Simulation summary

Hole carriers in rhombohedral MgLa2GeO6 in R-3, rhombohedral was studied in r2SCAN+SOC, where its (PF/τ)_max (300 K) equals 50 ×10¹⁰ W/(m K² s), its (PF/τ)_max (600 K) equals 64 ×10¹⁰ W/(m K² s) and its (PF/τ)_max (900 K) equals 68 ×10¹⁰ W/(m K² s).
Within r2SCAN+SOC, holes in vacancy-ordered double perovskite Cs2SnCl6 in Fm-3m is found to have a (PF/τ)_max (300 K) of 23 ×10¹⁰ W/(m K² s), a (PF/τ)_max (600 K) of 31 ×10¹⁰ W/(m K² s) and a (PF/τ)_max (900 K) of 35 ×10¹⁰ W/(m K² s).
Within HSE06+SOC, hole carriers in monoclinic AgOCN in P21/m, monoclinic is found to have a (PF/τ)_max (300 K) of 14 ×10¹⁰ W/(m K² s), a (PF/τ)_max (600 K) of 32 ×10¹⁰ W/(m K² s) and a (PF/τ)_max (900 K) of 46 ×10¹⁰ W/(m K² s).
Electron carriers in monoclinic ZrYF7 in P21, monoclinic was studied in r2SCAN+SOC, where its (PF/τ)_max (300 K) equals 8.8 ×10¹⁰ W/(m K² s), its (PF/τ)_max (600 K) equals 10 ×10¹⁰ W/(m K² s) and its (PF/τ)_max (900 K) equals 9.0 ×10¹⁰ W/(m K² s).